DFT results

Q: What does OFR2 give for Ti2SiC (P63/mmc)?
A: The average DOS within approximately ±0.2 eV of the Fermi level is 0.389 states/eV per atom.

Q: What does r²SCAN give for Zn4Pd3Rh (P4/mmm, no. 123)?
A: The average DOS within approximately ±0.2 eV of the Fermi level is 0.221 states/eV per atom.

Q: What does HSE06 give for BeHgMgS3 (Imm2, no. 44) ((001) biaxial strain, ε = -3%) (remark: without LO-TO splitting)?
A: The highest optical phonon frequency at Γ is 567 1/cm.

Task: estimate the HISS result for Be2Zn3CdTe6 (P1).
Answer: B0 53 GPa

Q: What does LDA give for MoHfSi (Fmmm, no. 69)?
A: The calculated energy band gap is 0.0 eV.

Q: What does rVV10 give for Zr2HfS3Se3 (P3m1, no. 156)?
A: The B0 is 37 GPa.

Q: What does r2SCAN+D3(BJ)-ATM+SOC give for AuLi4I2Cl (P2/m, no. 10)?
A: The calculated Eg (direct) is 2.165 eV.

Task: estimate the mBJ result for BeAl2SiN4 (I-42m).
Answer: calculated energy band gap 4.9 eV